DFT results

At the DFT-PBE level, Al<sub>2</sub>Cu (space group P-3m1, #164) shows a density of states within about 0.4 eV of the Fermi energy of 0.270 states/eV per atom.

At the DFT-PBE level, the (110) facet of GeSiTi (space group F222, #22) (4.3 Å film) shows an E<sub>surf</sub> of 1.65 J/m².

According to PET-OMat-S (machine-learned potential), Cr<sub>4</sub>CuMgSe<sub>8</sub> (space group F-43m, #216) has an atomic volume of 21.2 Å3/atom.

According to MS2, the (110) surface of CsRb (space group Pm-3m) (20.3 Å film) has a work function Φ of 2.14 eV.

At the HSEsol level, a nanosheet of 1T-Se<sub>2</sub>Sn (space group P-3m1, #164) (1 layer) shows a theoretical smallest direct gap of 1.752 eV. When bulk Se2Sn (CdI2 type, P-3m1) is measured, the smallest direct gap is 1.62 eV (single crystal, 300 K, forbidden direct transitions, optical absorption edge).

At the DFT-r2SCAN level, a sheet of WSTe (space group P-3m1) (1 layer) shows a theoretical electronic band gap of 1.44 eV.

According to DFT (LDA), the (110) facet of zincblende Sn<sub>0.5</sub>Ge<sub>0.5</sub> (10.8 Å film, hydrogen-capped) has an electron affinity χ of 3.59 eV.

According to HSE06@PBE, the (110) facet of cubic GaN (7.9 Å film) has a theoretical smallest direct gap of 2.837 eV. Experimentally, bulk GaN (cubic, F-43m) has a band gap of 3.3 eV.

According to PBE+D3(BJ), 2H-I<sub>2</sub>Pb has a lattice constant a of 4.559 angstrom, a cell parameter along the c axis of 6.971 angstrom, a mass density of 6.101 g/cm3, a mean nearest-neighbour distance of 3.240 angstrom and an average distance between Pb and its 6 nearest neighbours of 3.240 angstrom. In the lab, I2Pb (P-3m1) shows a = 4.54 Å and a density of 6.3 g/cm³ (single crystal).

According to DFT-PBE, the (100) surface of SrSbBr (space group Fdd2) (4.9 Å film) (remark: doubtful: it includes the strain energy of another functional's geometry) has an E<sub>surf</sub> of -0.16 J/m².

According to DFT-PBEsol, the (010) facet of Pb<sub>2</sub>Se<sub>2</sub>SnTe (space group Imm2, #44) (12.4 Å film) has an electron affinity χ of 3.65 eV.

At the PET-OMAD-S (machine-learned potential) level, a neutral vacant vanadium site (Va<sub>V</sub>) in MoN<sub>2</sub>V (space group P-3m1, #164) (36-atom cell, from the pure elements) shows a defect formation enthalpy ΔH<sub>f</sub> of 2.94 eV.

According to DFT-PBE, Zn2Al5 (space group C2/m) (under +1.5% of biaxial strain in the (001) plane ({311} on the underlying cubic axes)) has a density of states within about 0.4 eV of the Fermi energy of 0.373 states/eV per atom.

At the DFT-PBEsol level, the (001) facet of pyrite IrS<sub>2</sub> (5.7 Å film) shows a work function Φ of 5.06 eV.

At the DFT-r2SCAN level, S<sub>4</sub>Ta (space group P4/mcc, #124) shows an atomic volume of 18.9 Å3/atom.

According to PBE+U, the (100) surface of HfTiO4 (space group C2/m) (12.2 Å film) has an IP of 5.36 eV.